Simulation summary

[r²SCAN ΔSCF on r²SCAN+rVV10 geometries] bare β-Ga2O3(010), surface Ga atom (bonded to 3 O, and to As of the adsorbate; level with the adsorbate-free surface's top heavy atom; one of 2 alike) beside reacted AsH3 (split into AsH2 (on Ga) and H (on O)), coverage 0.73 per nm² (remark: its lab check passed, but had no case like this; the surface is metastable, as it has a lower form; its calibration, in a metal, may not carry over; other products may be lower): Ga 2p3/2 core-level binding energy (CLBE, from the surface's pre-adsorption vacuum level, aligned to one measured peak) = 1122.86 eV